DFT results

DFT (r2SCAN) gives AgIn2PSe2 (I-4m2, No. 119) a volume per atom of 27.3 Å^3/atom.
DFT (r2SCAN) gives ScNiP (P-6m2, No. 187) a computed band gap of 0.00 eV.
hybrid DFT (HSE06) gives PbHfWO6 (Pc) a volume per atom of 13.4 Å^3/atom.
DFT (r2SCAN) gives MgRu2Sb (P63/mmc, No. 194) a ρ of 8.47 g/cm³, an energy above the convex hull of competing phases of 232 meV/atom, a cohesive energy Ec of 4.25 eV atom⁻¹ and a density of states at the Fermi level of 0.63 per eV per atom.